DFT results

AgZn2F5 (space group Cmcm) | r²SCAN, harmonic | root-mean-square displacement of F along one axis at 298 K by r2SCAN 0.132 Å